Simulation summary

TaGeBi in P4/nmm
functional: PET-OMat-S (machine-learned potential)
isotropic shear modulus μ (Hill approximation): 62.95 GPa
aggregate Young's modulus Y (VRH): 159.0 GPa
c11: 161.9 GPa
c12: 97.90 GPa
c13: 74.65 GPa
c33: 188.0 GPa

Hf2Nb2B3 in C2/m
functional: PET-MAD-S 1.6 (machine-learned potential)
isotropic shear modulus μ (Hill approximation): 83.66 GPa
aggregate Young's modulus Y (VRH): 213.4 GPa
ν_H: 0.276
polycrystalline P-wave velocity: 5.401 km s⁻¹
transverse elastic wave velocity in the polycrystal: 3.006 km s⁻¹
θ_D^el: 406.5 K

Sn3ZrO in Pm-3m
functional: MACE-MPA-0 (machine-learned potential)
isotropic shear modulus μ (Hill approximation): 38.70 GPa
aggregate Young's modulus Y (VRH): 106.2 GPa
c11: 192.1 GPa
c12: 111.9 GPa
c44: 37.80 GPa
ν_H: 0.372

Rb2ScRuO6 in Fm-3m
functional: MACE-MPA-0 (machine-learned potential)
isotropic shear modulus μ (Hill approximation): 66.58 GPa
aggregate Young's modulus Y (VRH): 169.4 GPa
c11: 216.8 GPa
c12: 77.25 GPa
c44: 64.52 GPa
ν_H: 0.272

YRh2GaGe in P4/nmm
functional: MACE-MPA-0 (machine-learned potential)
isotropic shear modulus μ (Hill approximation): 29.25 GPa
aggregate Young's modulus Y (VRH): 81.07 GPa
c11: 151.3 GPa
c12: 85.45 GPa
c13: 110.4 GPa
c33: 158.6 GPa

DyOF in R-3m
functional: MACE-MPA-0 (machine-learned potential)
isotropic shear modulus μ (Hill approximation): 70.88 GPa
aggregate Young's modulus Y (VRH): 183.3 GPa
c11: 238.4 GPa
c12: 101.5 GPa
c13: 106.9 GPa
c33: 220.0 GPa

Mn6CN2 in P-31m
functional: PET-OMat-S (machine-learned potential)
isotropic shear modulus μ (Hill approximation): 87.50 GPa
aggregate Young's modulus Y (VRH): 215.7 GPa
c11: 223.8 GPa
c12: 56.63 GPa
c13: 100.8 GPa
c33: 262.5 GPa

Ir8Ga in I4/mmm
functional: MACE-MPA-0 (machine-learned potential)
isotropic shear modulus μ (Hill approximation): 157.2 GPa
aggregate Young's modulus Y (VRH): 412.7 GPa
c11: 578.5 GPa
c12: 233.2 GPa
c13: 283.7 GPa
c33: 556.0 GPa

Hf6Zn4CdSi in Cmmm
functional: PET-MAD-S 1.6 (machine-learned potential)
isotropic shear modulus μ (Hill approximation): 51.20 GPa
aggregate Young's modulus Y (VRH): 133.3 GPa
ν_H: 0.301
polycrystalline P-wave velocity: 3.991 km s⁻¹
transverse elastic wave velocity in the polycrystal: 2.128 km s⁻¹
θ_D^el: 269.9 K

TaNb2Se6H3 in Cc
functional: rVV10
isotropic shear modulus μ (Hill approximation): 30.68 GPa
aggregate Young's modulus Y (VRH): 77.09 GPa
maximum zone-centre phonon frequency ω_max of the modelled cell: 1216 cm⁻¹
E − E(Cm order, 67% unlike pairs): 0.000 meV/atom
ν_H: 0.257

PbMgSn2S4 in Cmmm
functional: MACE-MPA-0 (machine-learned potential)
isotropic shear modulus μ (Hill approximation): 22.72 GPa
aggregate Young's modulus Y (VRH): 60.19 GPa
ν_H: 0.324
polycrystalline P-wave velocity: 4.082 km s⁻¹
transverse elastic wave velocity in the polycrystal: 2.082 km s⁻¹
θ_D^el: 242.0 K

CsKIn2O2 in Cm
functional: MACE-MPA-0 (machine-learned potential)
isotropic shear modulus μ (Hill approximation): 7.86 GPa
aggregate Young's modulus Y (VRH): 19.93 GPa
ν_H: 0.268
polycrystalline P-wave velocity: 2.389 km s⁻¹
transverse elastic wave velocity in the polycrystal: 1.344 km s⁻¹
θ_D^el: 147.3 K